Calculations on Cl at the (221)[1-10] Σ9 STGB of bcc Mo (replacing Mo, 3.36 solute atoms per nm²) with LAK + Landauer transport (remark: the same calculation in r2SCAN missed its lab check on pure metals' clean boundaries; may not be converged) yield a specific resistance added to the clean boundary's of 0.537 fΩ m², a specific resistance of 1.48 fΩ m², a mean electron reflection probability of 63.0 % and a Landauer conductance per area of 0.4254 ×10¹⁵ S/m².
Calculations on Ti at the Σ11 (113)[1-10] STGB of Cu (fcc) (replacing Cu, 1.18 solute atoms per nm²) with r2SCAN + Landauer transport (remark: this method missed its lab check on pure metals' clean boundaries; may not be converged) yield a specific resistance added to the clean boundary's of 0.203 fΩ m², a specific resistance of 0.268 fΩ m², a mean electron reflection probability of 23.3 % and a Landauer conductance per area of 0.8698 ×10¹⁵ S/m².
With PBEsol + Landauer transport, we obtain for Mo substituting for Al at the Σ5 (310)[001] symmetric tilt grain boundary in CsCl-type RuAl (1.18 solute atoms per nm²) (remark: the same calculation in r2SCAN missed its lab check on pure metals' clean boundaries; the solute hardly binds there; the solute's site lies off the boundary plane; may not be converged) a specific resistance added to the clean boundary's of 0.040 fΩ m², a specific resistance of 2.29 fΩ m², a mean electron reflection probability of 75.0 % and a Landauer conductance per area of 0.3279 ×10¹⁵ S/m².
With LAK + Landauer transport, we obtain for O at the Σ11 (113)[1-10] STGB of Ir (fcc) (replacing Ir, 8.16 solute atoms per nm²) (remark: the same calculation in r2SCAN missed its lab check on pure metals' clean boundaries; the solute changed the boundary's structure) a specific resistance added to the clean boundary's of 0.604 fΩ m², a specific resistance of 0.904 fΩ m², a mean electron reflection probability of 64.4 % and a Landauer conductance per area of 0.7121 ×10¹⁵ S/m².
Calculations on Co at the Σ3 (111) symmetric tilt boundary about [1-10] in bcc W (interstitial solute, 2.87×10¹⁴ atoms/cm²) with r2SCAN + Landauer transport (remark: this method missed its lab check on pure metals' clean boundaries; may not be converged) yield a specific resistance added to the clean boundary's of -0.37 fΩ m², a specific resistance of 1.10 fΩ m², a mean electron reflection probability of 48.3 % and a Landauer conductance per area of 0.4371 ×10¹⁵ S/m².
With r2SCAN + Landauer transport, we obtain for Cl in place of Ti at the (113) twin boundary in C54-phase TiSi2 (1.4 solute atoms per nm², axes named a < b < c) (remark: this method missed its lab check on pure metals' clean boundaries; may not be converged) a specific resistance added to the clean boundary's of 0.57 fΩ m², a specific resistance of 2.24 fΩ m², a mean electron reflection probability of 57.4 % and a Landauer conductance per area of 0.2562 ×10¹⁵ S/m².
Calculations on the θ-CuAl2 (101)[010] symmetric tilt grain boundary with S replacing Al (areal solute density 4.34 atoms/nm²) with LAK + Landauer transport (remark: the same calculation in r2SCAN missed its lab check on pure metals' clean boundaries; a lower structure of the clean boundary exists; may not be converged) yield a specific resistance added to the clean boundary's of 0.822 fΩ m², a specific resistance of 1.50 fΩ m², a mean electron reflection probability of 58.9 % and a Landauer conductance per area of 0.3931 ×10¹⁵ S/m².
Calculations on substitutional Cl (Ni site) at the (110) twin boundary of NiSi in the MnP structure (areal solute density 1.47 atoms/nm²) with LAK + Landauer transport (remark: the same calculation in r2SCAN missed its lab check on pure metals' clean boundaries; may not be converged) yield a specific resistance added to the clean boundary's of 0.48 fΩ m², a specific resistance of 1.66 fΩ m², a mean electron reflection probability of 49.9 % and a Landauer conductance per area of 0.3003 ×10¹⁵ S/m².
Calculations on W guest atoms at the symmetric (10-13)[1-210] tilt boundary of hcp Ru (replacing Ru, 4.5 solute atoms per nm²) with r2SCAN + Landauer transport (remark: this method missed its lab check on pure metals' clean boundaries; may not be converged) yield a specific resistance added to the clean boundary's of 0.095 fΩ m², a specific resistance of 0.414 fΩ m², a mean electron reflection probability of 42.1 % and a Landauer conductance per area of 1.017 ×10¹⁵ S/m².
With LAK + Landauer transport, we obtain for C on the Si site at the Σ11 (113)[1-10] symmetric tilt grain boundary of fluorite-structured CoSi2 (areal solute density 1.07 atoms/nm²) (remark: the same calculation in r2SCAN missed its lab check on pure metals' clean boundaries) a specific resistance added to the clean boundary's of 0.080 fΩ m², a specific resistance of 2.13 fΩ m², a mean electron reflection probability of 62.8 % and a Landauer conductance per area of 0.2950 ×10¹⁵ S/m².
With PBEsol + Landauer transport, we obtain for H at the Σ11 (113)[1-10] STGB of Rh (fcc) (interstitial solute, 1.19×10¹⁴ atoms/cm²) (remark: the same calculation in r2SCAN missed its lab check on pure metals' clean boundaries) a specific resistance added to the clean boundary's of 0.003 fΩ m², a specific resistance of 0.205 fΩ m², a mean electron reflection probability of 32.5 % and a Landauer conductance per area of 1.586 ×10¹⁵ S/m².
With r2SCAN + Landauer transport, we obtain for Ru substituting for Al at the Σ3 (112)[1-10] symmetric tilt grain boundary in CsCl-type NiAl (4.98 solute atoms per nm²) (remark: this method missed its lab check on pure metals' clean boundaries; a lower, rearranged form isn't counted; the solute changed the boundary's structure; may not be converged) a specific resistance added to the clean boundary's of 0.732 fΩ m², a specific resistance of 1.02 fΩ m², a mean electron reflection probability of 51.7 % and a Landauer conductance per area of 0.5056 ×10¹⁵ S/m².
With r2SCAN + Landauer transport, we obtain for interstitial C solute at the Σ5 symmetric tilt grain boundary with boundary plane (310) and tilt axis [001] in L1_2-structured Al3Sc (areal solute density 0.95 atoms/nm²) (remark: this method missed its lab check on pure metals' clean boundaries; may not be converged) a specific resistance added to the clean boundary's of 0.18 fΩ m², a specific resistance of 1.98 fΩ m², a mean electron reflection probability of 53.3 % and a Landauer conductance per area of 0.2700 ×10¹⁵ S/m².
Calculations on MoSi2 (C11b structure) with Si replaced by Co at the (112)[1-10] STGB (areal solute density 1.22 atoms/nm²) with r2SCAN + Landauer transport (remark: this method missed its lab check on pure metals' clean boundaries; what a magnetic solute adds depends strongly on the functional; the functionals differ on the solute's moment; may not be converged; sensitive to the cell, as the crystal has few channels) yield a specific resistance added to the clean boundary's of 17.4 fΩ m², a specific resistance of 32.2 fΩ m², a mean electron reflection probability of 80.7 % and a Landauer conductance per area of 0.02503 ×10¹⁵ S/m².